Calculated properties

| crystal | symmetry | system | theory | result |
|---|---|---|---|---|
| lithium tantalum oxide (Li7TaO6) | R3 | +1% biaxial (10-10) strain at constant perpendicular cell length | PET-MAD-S 1.6+D3(BJ) (machine-learned potential) | strain-induced change in total energy 1.476 meV/atom; mean in-plane stress σ∥ (positive = tensile) 2.520 GPa |
| titanium aluminum boride (TiAlB4) | P6/mmm | biaxial ε∥ = -1.5%, (11-20) plane | CHGNet 0.3.0 (machine-learned potential) | strain-induced change in total energy 2.769 meV/atom; mean in-plane stress σ∥ (positive = tensile) -3.402 GPa |
| PtS | P42/m | -2% biaxial strain in the (100) plane | r²SCAN | strain-induced change in total energy 10.46 meV/atom; mean in-plane stress σ∥ (positive = tensile) -4.920 GPa |
| Cu2CdSnSeTe3 | Cm | -1% uniaxial strain along [100] | r²SCAN | strain-induced change in total energy 0.555 meV/atom; uniaxial stress σ (positive in tension) -0.599 GPa |